First-principles data

1. Ca2RhTaO6 [P21/c], electrons: r²SCAN + SOC Seebeck coefficient (1e+18 cm⁻³ doping, 300 K) -604 μV/K, Seebeck coefficient (1e+19 cm⁻³ doping, 300 K) -410 μV/K, Seebeck coefficient (1e+20 cm⁻³ doping, 300 K) -236 μV/K, Seebeck coefficient (1e+21 cm⁻³ doping, 300 K) -76 μV/K
2. SiPN3 [P21], electrons: r²SCAN + SOC Seebeck coefficient (1e+18 cm⁻³ doping, 300 K) -590 μV/K, Seebeck coefficient (1e+19 cm⁻³ doping, 300 K) -392 μV/K, Seebeck coefficient (1e+20 cm⁻³ doping, 300 K) -199 μV/K, Seebeck coefficient (1e+21 cm⁻³ doping, 300 K) -65 μV/K
3. calcium palladium fluoride (Ca2PdF6) [Cmce], electrons in the conduction band: r²SCAN + SOC (remark: The electrons are so heavy that they may hop rather than move in bands, which the calculation assumes) Seebeck coefficient (1e+18 cm⁻³ doping, 300 K) -827 μV/K, Seebeck coefficient (1e+19 cm⁻³ doping, 300 K) -628 μV/K, Seebeck coefficient (1e+20 cm⁻³ doping, 300 K) -430 μV/K, Seebeck coefficient (1e+21 cm⁻³ doping, 300 K) -228 μV/K
4. wurtzite GeSi [P63mc], electrons: HSE06 + SOC Seebeck coefficient (1e+18 cm⁻³ doping, 300 K) -588 μV/K, Seebeck coefficient (1e+19 cm⁻³ doping, 300 K) -392 μV/K, Seebeck coefficient (1e+20 cm⁻³ doping, 300 K) -210 μV/K, Seebeck coefficient (1e+21 cm⁻³ doping, 300 K) -67 μV/K
5. P2Te2O9 [Cc], hole carriers: HSE06 + SOC Seebeck coefficient (1e+18 cm⁻³ doping, 300 K) 664 μV/K, Seebeck coefficient (1e+19 cm⁻³ doping, 300 K) 466 μV/K, Seebeck coefficient (1e+20 cm⁻³ doping, 300 K) 274 μV/K, Seebeck coefficient (1e+21 cm⁻³ doping, 300 K) 107 μV/K
6. potassium palladium fluoride (K2PdF4) [C2/m], electrons in the conduction band: HSE06 + SOC (remark: The electrons are so heavy that they may hop rather than move in bands, which the calculation assumes) Seebeck coefficient (1e+18 cm⁻³ doping, 300 K) -779 μV/K, Seebeck coefficient (1e+19 cm⁻³ doping, 300 K) -580 μV/K, Seebeck coefficient (1e+20 cm⁻³ doping, 300 K) -382 μV/K, Seebeck coefficient (1e+21 cm⁻³ doping, 300 K) -185 μV/K
7. lithium palladium fluoride (Li2PdF6) [P42/mnm], electrons in the conduction band: HSE06 + SOC Seebeck coefficient (1e+18 cm⁻³ doping, 300 K) -801 μV/K, Seebeck coefficient (1e+19 cm⁻³ doping, 300 K) -602 μV/K, Seebeck coefficient (1e+20 cm⁻³ doping, 300 K) -404 μV/K, Seebeck coefficient (1e+21 cm⁻³ doping, 300 K) -202 μV/K
8. ordered Ga0.75Al0.25P [P-43m], hole carriers: r²SCAN + SOC Seebeck coefficient (1e+18 cm⁻³ doping, 300 K) 538 μV/K, Seebeck coefficient (1e+19 cm⁻³ doping, 300 K) 343 μV/K, Seebeck coefficient (1e+20 cm⁻³ doping, 300 K) 168 μV/K, Seebeck coefficient (1e+21 cm⁻³ doping, 300 K) 48 μV/K
9. ZnIn2Te4 [I-4], electrons: r²SCAN + SOC Seebeck coefficient (1e+18 cm⁻³ doping, 300 K) -280 μV/K, Seebeck coefficient (1e+19 cm⁻³ doping, 300 K) -154 μV/K, Seebeck coefficient (1e+20 cm⁻³ doping, 300 K) -94 μV/K, Seebeck coefficient (1e+21 cm⁻³ doping, 300 K) -43 μV/K
10. barium zirconium fluoride (BaZr2F10) [C2/c], electrons in the conduction band: r²SCAN + SOC Seebeck coefficient (1e+18 cm⁻³ doping, 300 K) -681 μV/K, Seebeck coefficient (1e+19 cm⁻³ doping, 300 K) -483 μV/K, Seebeck coefficient (1e+20 cm⁻³ doping, 300 K) -285 μV/K, Seebeck coefficient (1e+21 cm⁻³ doping, 300 K) -93 μV/K
11. LaYO2(O2) [Cm], electrons in the conduction band: HSE06 + SOC Seebeck coefficient (1e+18 cm⁻³ doping, 300 K) -593 μV/K, Seebeck coefficient (1e+19 cm⁻³ doping, 300 K) -398 μV/K, Seebeck coefficient (1e+20 cm⁻³ doping, 300 K) -223 μV/K, Seebeck coefficient (1e+21 cm⁻³ doping, 300 K) -105 μV/K
12. K2H7P3O9 [P-1], electrons in the conduction band: r²SCAN + SOC Seebeck coefficient (1e+18 cm⁻³ doping, 300 K) -681 μV/K, Seebeck coefficient (1e+19 cm⁻³ doping, 300 K) -483 μV/K, Seebeck coefficient (1e+20 cm⁻³ doping, 300 K) -284 μV/K, Seebeck coefficient (1e+21 cm⁻³ doping, 300 K) -80 μV/K
13. MgSeO3 [Pnma], electrons in the conduction band: HSE06 + SOC Seebeck coefficient (1e+18 cm⁻³ doping, 300 K) -629 μV/K, Seebeck coefficient (1e+19 cm⁻³ doping, 300 K) -431 μV/K, Seebeck coefficient (1e+20 cm⁻³ doping, 300 K) -236 μV/K, Seebeck coefficient (1e+21 cm⁻³ doping, 300 K) -74 μV/K
14. LaHO [P4/nmm], electrons in the conduction band: HSE06 + SOC Seebeck coefficient (1e+18 cm⁻³ doping, 300 K) -426 μV/K, Seebeck coefficient (1e+19 cm⁻³ doping, 300 K) -234 μV/K, Seebeck coefficient (1e+20 cm⁻³ doping, 300 K) -82 μV/K, Seebeck coefficient (1e+21 cm⁻³ doping, 300 K) -37 μV/K
15. ordered ZnTe0.5Se0.5 [R3m], electrons in the conduction band: r²SCAN + SOC Seebeck coefficient (1e+18 cm⁻³ doping, 300 K) -237 μV/K, Seebeck coefficient (1e+19 cm⁻³ doping, 300 K) -85 μV/K, Seebeck coefficient (1e+20 cm⁻³ doping, 300 K) -25 μV/K
16. lithium dysprosium antimonide (Li3DySb2) [P-3m1], hole carriers: r²SCAN + SOC (remark: The undoped crystal's own electrons and holes change the coefficient by 10 μV/K or more up to 10¹⁹ per cm³ at 300 K, up to 10²⁰ at 600 K and up to 10²⁰ at 900 K, and the second set's often at heavier doping and lower temperature too. Those values, of which some even have their sign reversed, hang on the overlap, and on giving electrons and holes the same relaxation time. r2SCAN can close a real gap. In the DFT code and without spin-orbit coupling, HSE06 gives these bands a gap of 0.12 eV) Seebeck coefficient (1e+18 cm⁻³ doping, 300 K) -35 μV/K, Seebeck coefficient (1e+19 cm⁻³ doping, 300 K) -16 μV/K, Seebeck coefficient (1e+20 cm⁻³ doping, 300 K) 45 μV/K
17. rhombohedral Bi, electrons in the conduction band: HSE06 + SOC Seebeck coefficient (1e+18 cm⁻³ doping, 300 K) -77 μV/K, Seebeck coefficient (1e+19 cm⁻³ doping, 300 K) -82 μV/K, Seebeck coefficient (1e+20 cm⁻³ doping, 300 K) -41 μV/K, Seebeck coefficient (1e+21 cm⁻³ doping, 300 K) -36 μV/K
18. KAl2(PO4)2F·4H2O [Pba2], electrons: r²SCAN + SOC Seebeck coefficient (1e+18 cm⁻³ doping, 300 K) -417 μV/K, Seebeck coefficient (1e+19 cm⁻³ doping, 300 K) -225 μV/K, Seebeck coefficient (1e+20 cm⁻³ doping, 300 K) -74 μV/K
19. MgMoTeO6 [P21212], hole carriers: HSE06 + SOC Seebeck coefficient (1e+18 cm⁻³ doping, 300 K) 767 μV/K, Seebeck coefficient (1e+19 cm⁻³ doping, 300 K) 569 μV/K, Seebeck coefficient (1e+20 cm⁻³ doping, 300 K) 372 μV/K, Seebeck coefficient (1e+21 cm⁻³ doping, 300 K) 186 μV/K
20. bismuth indium fluoride (BiInF6) [R-3], hole carriers: r²SCAN + SOC Seebeck coefficient (1e+18 cm⁻³ doping, 300 K) 694 μV/K, Seebeck coefficient (1e+19 cm⁻³ doping, 300 K) 496 μV/K, Seebeck coefficient (1e+20 cm⁻³ doping, 300 K) 300 μV/K, Seebeck coefficient (1e+21 cm⁻³ doping, 300 K) 122 μV/K
21. löllingite-type RuAs2, hole carriers: r²SCAN + SOC (remark: The undoped crystal's own electrons and holes change the coefficient by 10 μV/K or more up to 10¹⁸ per cm³ at 600 K and up to 10²⁰ at 900 K, and the second set's often at heavier doping and lower temperature too. Those values hang on the gap, and on giving electrons and holes the same relaxation time. r2SCAN usually makes a gap too narrow. HSE06 gives these bands a gap of 0.97 eV) Seebeck coefficient (1e+18 cm⁻³ doping, 300 K) 552 μV/K, Seebeck coefficient (1e+19 cm⁻³ doping, 300 K) 359 μV/K, Seebeck coefficient (1e+20 cm⁻³ doping, 300 K) 199 μV/K, Seebeck coefficient (1e+21 cm⁻³ doping, 300 K) 101 μV/K
22. strontium tin oxide (Sr3Sn2O7) [I4/mmm], hole carriers: r²SCAN + SOC Seebeck coefficient (1e+18 cm⁻³ doping, 300 K) 626 μV/K, Seebeck coefficient (1e+19 cm⁻³ doping, 300 K) 428 μV/K, Seebeck coefficient (1e+20 cm⁻³ doping, 300 K) 234 μV/K, Seebeck coefficient (1e+21 cm⁻³ doping, 300 K) 87 μV/K
23. cesium sodium aluminum fluoride (Cs2NaAl3F12) [R-3m], electrons in the conduction band: HSE06 + SOC Seebeck coefficient (1e+18 cm⁻³ doping, 300 K) -402 μV/K, Seebeck coefficient (1e+19 cm⁻³ doping, 300 K) -211 μV/K, Seebeck coefficient (1e+20 cm⁻³ doping, 300 K) -68 μV/K
24. barium tin oxide (Ba3SnO4) [Pmn21], electrons in the conduction band: HSE06 + SOC Seebeck coefficient (1e+18 cm⁻³ doping, 300 K) -549 μV/K, Seebeck coefficient (1e+19 cm⁻³ doping, 300 K) -352 μV/K, Seebeck coefficient (1e+20 cm⁻³ doping, 300 K) -175 μV/K, Seebeck coefficient (1e+21 cm⁻³ doping, 300 K) -59 μV/K
25. LaInGeS4 [P21], electrons in the conduction band: r²SCAN + SOC Seebeck coefficient (1e+18 cm⁻³ doping, 300 K) -566 μV/K, Seebeck coefficient (1e+19 cm⁻³ doping, 300 K) -370 μV/K, Seebeck coefficient (1e+20 cm⁻³ doping, 300 K) -188 μV/K, Seebeck coefficient (1e+21 cm⁻³ doping, 300 K) -40 μV/K
26. ordered Mg0.5Hg0.5Te [P-4m2], hole carriers: HSE06 + SOC Seebeck coefficient (1e+18 cm⁻³ doping, 300 K) 467 μV/K, Seebeck coefficient (1e+19 cm⁻³ doping, 300 K) 280 μV/K, Seebeck coefficient (1e+20 cm⁻³ doping, 300 K) 121 μV/K, Seebeck coefficient (1e+21 cm⁻³ doping, 300 K) 35 μV/K
27. barium hafnium oxide (Ba6HfO8) [Fm-3m], electrons in the conduction band: HSE06 + SOC Seebeck coefficient (1e+18 cm⁻³ doping, 300 K) -428 μV/K, Seebeck coefficient (1e+19 cm⁻³ doping, 300 K) -236 μV/K, Seebeck coefficient (1e+20 cm⁻³ doping, 300 K) -83 μV/K, Seebeck coefficient (1e+21 cm⁻³ doping, 300 K) -51 μV/K
28. scandium telluride (Sc2Te3) [Fddd], hole carriers: HSE06 + SOC Seebeck coefficient (1e+18 cm⁻³ doping, 300 K) 361 μV/K, Seebeck coefficient (1e+19 cm⁻³ doping, 300 K) 178 μV/K, Seebeck coefficient (1e+20 cm⁻³ doping, 300 K) 53 μV/K
29. Zr2NiRuBi2 [I-42d], holes: r²SCAN + SOC (remark: The undoped crystal's own electrons and holes change the coefficient by 10 μV/K or more up to 10¹⁸ per cm³ at 600 K and up to 10¹⁹ at 900 K, and the second set's often at heavier doping and lower temperature too. Those values, of which some even have their sign reversed, hang on the gap, and on giving electrons and holes the same relaxation time. HSE06 gives these bands a gap of 0.67 eV) Seebeck coefficient (1e+18 cm⁻³ doping, 300 K) 455 μV/K, Seebeck coefficient (1e+19 cm⁻³ doping, 300 K) 267 μV/K, Seebeck coefficient (1e+20 cm⁻³ doping, 300 K) 133 μV/K, Seebeck coefficient (1e+21 cm⁻³ doping, 300 K) 87 μV/K
30. thallium lead iodide (TlPbI3) [Cmcm], electrons in the conduction band: HSE06 + SOC Seebeck coefficient (1e+18 cm⁻³ doping, 300 K) -355 μV/K, Seebeck coefficient (1e+19 cm⁻³ doping, 300 K) -171 μV/K, Seebeck coefficient (1e+20 cm⁻³ doping, 300 K) -52 μV/K
31. ordered W0.75Mo0.25SeS [P3m1], electrons in the conduction band: r²SCAN + SOC (remark: The undoped crystal's own electrons and holes change the coefficient by 10 μV/K or more up to 10¹⁸ per cm³ at 900 K, and the second set's often at heavier doping and lower temperature too. Those values hang on the gap, and on giving electrons and holes the same relaxation time. r2SCAN usually makes a gap too narrow. HSE06 gives these bands a gap of 0.96 eV) Seebeck coefficient (1e+18 cm⁻³ doping, 300 K) -503 μV/K, Seebeck coefficient (1e+19 cm⁻³ doping, 300 K) -306 μV/K, Seebeck coefficient (1e+20 cm⁻³ doping, 300 K) -115 μV/K, Seebeck coefficient (1e+21 cm⁻³ doping, 300 K) -42 μV/K
32. AgSbS [Pnma], electrons in the conduction band: HSE06 + SOC Seebeck coefficient (1e+18 cm⁻³ doping, 300 K) -520 μV/K, Seebeck coefficient (1e+19 cm⁻³ doping, 300 K) -323 μV/K, Seebeck coefficient (1e+20 cm⁻³ doping, 300 K) -132 μV/K, Seebeck coefficient (1e+21 cm⁻³ doping, 300 K) -22 μV/K